DFT results

According to r²SCAN+rVV10 with HSE06 band edges, Nb on Al's site in Al2SbAs [P-4m2] (an ordered alloy) (remark: spin-orbit coupling matters here, and is left out; less sure for a partly filled d or f shell) has a donor level (1+/0) above Ev of 0.43 eV and a donor level (1+/0) below Ec of 0.90 eV.
According to r²SCAN with HSE06 band edges, the Rh_Zr defect in ordered Hf₀.₅Zr₀.₅O₂ [P1̄] (alloy with an ordered atomic arrangement) (remark: less sure for a partly filled d or f shell; the host's gap may be too narrow) has a double donor level (2+/1+) above Ev of 0.59 eV, a double donor level (2+/1+) below Ec of 4.79 eV, a donor level (1+/0) above Ev of 1.24 eV, a donor level (1+/0) below Ec of 4.14 eV, an acceptor level (0/1-) above Ev of 1.99 eV and an acceptor level (0/1-) below Ec of 3.39 eV.